Simulation summary

PBEsol predicts that AuSbS2 (Pnma) (at 3 GPa) has a volume of 21.4 Å³/atom.

PBEsol predicts that GaAl2Ir3Sr3Ba3 (Cm, No. 8) (under uniaxial strain of -0.8% in the [010] direction) has a volume of 33.5 Å³/atom.